DFT results

crystal	symmetry	case	theory	remark	result
barium silicide	P6/mmm, No. 191	[11-20] axis strained uniaxially by +1%	MACE-MPA-0 (machine-learned potential)	-	lowest zone-center optical phonon frequency (negative if imaginary) -93.72 cm^-1
NaIrSe2 (sodium iridium selenide)	P-3m1, No. 164	-	DFT-PBEsol	-	lowest zone-center optical phonon frequency (negative if imaginary) 117.3 cm^-1
ZnHg3S2Te2	Pmm2, No. 25	ε_biax = +2.4% in the (001) plane	Stillinger-Weber (force field)	-	lowest zone-center optical phonon frequency (negative if imaginary) 41.61 cm^-1
GaBa2SbO6	Fm-3m, No. 225	-	DFT-r2SCAN	-	lowest zone-center optical phonon frequency (negative if imaginary) 134.5 cm^-1; Δn (ne − no) 0.000
Al2Sr3As3P	C2, No. 5	[100] axis strained uniaxially by +1.2%	DFT-PBEsol	-	lowest zone-center optical phonon frequency (negative if imaginary) 56.44 cm^-1
Pd3CuGa2 intermetallic	P4/mmm, No. 123	-	DFT-HSE06	-	lowest zone-center optical phonon frequency (negative if imaginary) 65.58 cm^-1
stannic selenide	I-42d, No. 122	-	DFT-PBEsol	doubtful: it relaxed to a cell whose proportions differ from the given one's by over 8%	lowest zone-center optical phonon frequency (negative if imaginary) 28.71 cm^-1
YWO4	Cmmm	-1% biaxial strain in the (001) plane	DFT-HSE06	-	lowest zone-center optical phonon frequency (negative if imaginary) -29.03 cm^-1
chromium dinitride	P6_3/mmc, No. 194	-	DFT-PBEsol	-	lowest zone-center optical phonon frequency (negative if imaginary) 227.6 cm^-1
TaNb2P3	I41md	-	MACE-MPA-0 (machine-learned potential)	-	lowest zone-center optical phonon frequency (negative if imaginary) 58.13 cm^-1
LiAg3ZrSe4 (lithium silver zirconium selenide)	P-43m, No. 215	-	DFT-PBEsol	-	lowest zone-center optical phonon frequency (negative if imaginary) 37.22 cm^-1; one-third of the trace of the high-frequency dielectric tensor 6.497; direction-averaged n(0) 2.549; Δn (ne − no) 0.000
GaAlNSb	Pmn21	-	MACE-MPA-0 (machine-learned potential)	doubtful: it relaxed to a cell whose proportions differ from the given one's by over 8%	lowest zone-center optical phonon frequency (negative if imaginary) 34.82 cm^-1